Simulation summary

Na3BeO3 [P21/c] / r2SCAN / net magnetization: 0.15 T
Cu$_2$SeBr$_3$ [C2/m] / r2SCAN+rVV10 / net magnetization: 0.041 T / spin polarization P at the Fermi energy: -61 %
Ag(PF6)2 [P-1] / r2SCAN+rVV10 / net magnetization: 0.066 T
MoAgCsCl$_6$ [P312] / r2SCAN+U+rVV10 / net magnetization: 0.079 T
FeCrSc [C2/m] / r2SCAN / net magnetization: 0.40 T / spin polarization P at the Fermi energy: -39 %
ZnTi$_3$Zr [Cmcm] / r2SCAN / net magnetization: 0.10 T / spin polarization P at the Fermi energy: 22 %
CuPtNi [P4/nmm] / r2SCAN / net magnetization: 0.30 T / spin polarization P at the Fermi energy: -35 %
W$_4$VTi [C2/m] / r2SCAN / net magnetization: 0.077 T / spin polarization P at the Fermi energy: -21 %
MoTa$_2$Sr$_3$O$_9$ [P$\bar{3}$m1] / r2SCAN+U / net magnetization: 0.12 T / spin polarization P at the Fermi energy: -100 %
NpAgCsS$_3$ [Cmcm] / r2SCAN+rVV10 / net magnetization: 0.22 T
CrCu$_2$Tl$_3$F$_9$ [C2/m] / r2SCAN+U / net magnetization: 0.21 T / spin polarization P at the Fermi energy: -100 %
MgFeCrO4 [P4122] / r2SCAN+U / net magnetization: 0.32 T
CuCaF$_6$ [R$\bar{3}$m] / r2SCAN / net magnetization: 0.13 T / spin polarization P at the Fermi energy: 100 %
TiUSr$_2$S$_6$ [C2/m] / r2SCAN / net magnetization: 0.097 T / spin polarization P at the Fermi energy: 100 %
BiCoOsO6 [P312] / r2SCAN+U / net magnetization: 0.22 T / spin polarization P at the Fermi energy: 100 %
Ag$_2$EuSrAs$_2$ [P$\bar{3}$m1] / r2SCAN / net magnetization: 0.56 T / spin polarization P at the Fermi energy: 99 %
Gd2CoSiI2 [P3m1] / r2SCAN+rVV10 / net magnetization: 0.98 T / spin polarization P at the Fermi energy: 46 %
CrCs$_2$IF$_6$ [I4/mmm] / r2SCAN+U / net magnetization: 0.17 T
Cs2Co3FeF12 [R-3m] / r2SCAN+U / net magnetization: 0.21 T / spin polarization P at the Fermi energy: -100 %
Eu$_2$CoS$_2$O$_{14}$Te$_2$ [P$\bar{1}$] / r2SCAN+U / net magnetization: 0.59 T / spin polarization P at the Fermi energy: 100 %
Rb3Pa2PuO9 [P-3m1] / r2SCAN / net magnetization: 0.14 T
Nb$_3$Ti$_3$Ge$_2$ [R32] / r2SCAN / net magnetization: 0.11 T / spin polarization P at the Fermi energy: 6 %
CsNa2PuI6 [R3] / r2SCAN+rVV10 / net magnetization: 0.14 T
CuCo$_3$Sc$_2$ [R$\bar{3}$m] / r2SCAN / net magnetization: 0.47 T / spin polarization P at the Fermi energy: 2 %
Rb4AmF10 [C2/m] / r2SCAN / net magnetization: 0.20 T
AlNi$_6$Fe$_3$ [P2$_1$/m] / r2SCAN / net magnetization: 1.26 T / spin polarization P at the Fermi energy: -48 %
SnScY [I4/mmm] / r2SCAN / net magnetization: 0.13 T / spin polarization P at the Fermi energy: 60 %
Ba$_6$P$_3$S [P2$_1$/c] / r2SCAN+rVV10 / net magnetization: 0.031 T / spin polarization P at the Fermi energy: 90 %
RuSr$_2$BaO$_6$ [P2$_1$/c] / r2SCAN / net magnetization: 0.15 T / spin polarization P at the Fermi energy: 100 %
AlMn$_6$Si [P4/mmm] / r2SCAN / net magnetization: 0.021 T / spin polarization P at the Fermi energy: -15 %
EuV$_2$O$_9$I [Pbcm] / r2SCAN / net magnetization: 0.39 T
Fe$_7$CoSr$_8$O$_{24}$ [Pm$\bar{3}$m] / r2SCAN+U / net magnetization: 0.79 T / spin polarization P at the Fermi energy: 92 %